Calculated properties

RPBE predicts that interstitial He (He_i) diffusion in hexagonal Co (P63/mmc, no. 194) (ferromagnetic, at the highest saddle for diffusion along [001], He next to 6 Co) has a shortest He-Co interatomic distance of 1.94 angstrom, a shortest distance from He to any Co site of the undistorted host lattice of 1.77 angstrom and a He jump distance of 1.25 angstrom.